formula & system & functional & remark & (+1/0) charge transition level above the Si VBM [eV] \\
\hline
Si(110)/SiO$_{2}$ interface & Si dangling bond (backed by three Si, a centre of the Pb family) near the interface, 1.0 Å into the Si from interface 1 & TASK & one site in one model; one charge is only metastable; the same calculation in HSE06 failed its lab check & -0.25 \\